{"formula": "rutile TiO2", "case": "(001) film at +1% biaxial strain, space group I212121", "xc": "r²SCAN+rVV10", "remark": "not checked against measurements; its symmetry isn't settled", "O-projected weight of the valence band edge": 0.96, "fraction of Ti character at the bottom of the conduction band": 0.96}
{"formula": "dissociation of adsorbed CH3Cl into CH3* and Cl* on Si-terminated TaSi2(10-12)", "xc": "harmonic transition-state theory on RPBE//rev-vdW-DF2", "remark": "a structure isn't fully relaxed; the reactant is unbound in this method, so this means little", "log10 k_fwd (s⁻¹) at 200 °C": 5.4, "log10 k_fwd (s⁻¹) at 300 °C": 6.8, "log10 k_fwd (s⁻¹) at 400 °C": 7.9}
{"formula": "orthorhombic Hf0.5Zr0.5O2 between W(001) electrodes with 6.0 more O per nm²", "case": "Hf atom (bonded to 6 O at 1.95 to 2.74 Å and 1 F at 2.23 Å; bonded to the added F; 3.2 Å into the orthorhombic Hf0.5Zr0.5O2 from the electrode's outer plane that the polarization points away from) at F on O's site (1.9 Å into the orthorhombic Hf0.5Zr0.5O2 from the electrode's outer plane that the polarization points away from) in a stack", "xc": "PBEsol ΔSCF on r²SCAN geometries", "remark": "atoms' shifts narrowly missed their lab check; one small model of the interface; the stack has a lower, rebuilt form; the shift's zero is unsure by a few tenths of an eV; the frozen core made Hf's shifts 21% too large in test molecules", "core-level Hf 4f binding-energy shift (relative to the mean line 3 to 5.5 Å from the metal in the orthorhombic Hf0.5Zr0.5O2 without the defect) [eV]": -0.07, "initial-state part of the Hf 4f shift (relative to the mean line 3 to 5.5 Å from the metal in the orthorhombic Hf0.5Zr0.5O2 without the defect) [eV]": -0.14, "final-state (screening) part of the Hf 4f shift (relative to the mean line 3 to 5.5 Å from the metal in the orthorhombic Hf0.5Zr0.5O2 without the defect) [eV]": 0.07}
{"formula": "Mg3Pd", "sg": "P6_3cm", "case": "r2SCAN structure", "xc": "PBEsol + Boltzmann transport with a constant mean free path", "remark": "the same calculation in r2SCAN missed its lab check", "ordinary Hall effect (OHE) coefficient in a weak a-axis magnetic field at 295 K (negative for electrons) [×10⁻¹⁰ m³/C]": 0.952, "low-field ordinary R_H (295 K, H ∥ c) [×10⁻¹⁰ m³/C]": -1.11, "ordinary R_H at 295 K (low-field limit, directional average, negative if electron-like) [×10⁻¹⁰ m³/C]": 0.265}
{"formula": "gas-phase reaction ZnMe(NEtMe) → ZnMe(NHMe) + C2H4", "xc": "PBE0-D3(BJ)", "remark": "not checked against measurements", "reaction enthalpy change, ΔH_rxn (298 K) [kJ mol⁻¹]": 96.5, "entropy change of the reaction at 298 K and 1 bar [J/(mol K)]": 172}
{"formula": "first intermediate of Si-N bond cleavage by OH⁻ in the silicon nitride cluster model SiH(OH)2-NHSiH3 in aqueous solution", "case": "3 further explicit waters, etchant at 1 mol/L, associative path; at this point: adduct", "xc": "B3LYP-D4/C-PCM", "r(Si–N_leaving) [Å]": 1.761}
{"formula": "P adatom on a freestanding h-BN monolayer", "xc": "HSE06", "remark": "such sites, shapes and spins missed their lab check", "M_tot (spin only, q = +1) [Bohr magnetons]": 2, "nearest-neighbour P–N distance in charge state +1 [Å]": 1.84, "Bader charge of the P atom in charge state +1 [e]": 0.71, "M_tot (spin only, q = 0) [Bohr magnetons]": 3, "M_tot (spin only, q = -1) [Bohr magnetons]": 0.0, "nearest-neighbour P–N distance in charge state -1 [Å]": 1.92}
{"formula": "β-silicon nitride", "case": "P-on-Si substitution complexed with an O-on-N substitution, charge +1, spin 1/2, on the N site with 3 Si at a mean 1.73 Å, about Cs symmetry, nucleus: O with 2 Si at 1.65 Å, part of the defect, 3.04 Å from the atom with the most spin", "xc": "PBEsol on HSE06 geometries", "remark": "this charge is never the stable one", "¹⁷O isotropic hyperfine coupling constant [MHz]": 0.36, "¹⁷O anisotropic hfi parameter (A∥ − a)/2 [MHz]": -0.14, "oxygen-17 quadrupole coupling constant (QCC) [MHz]": -5.20, "spin density integrated over the atom's Voronoi cell [electrons]": 0.000}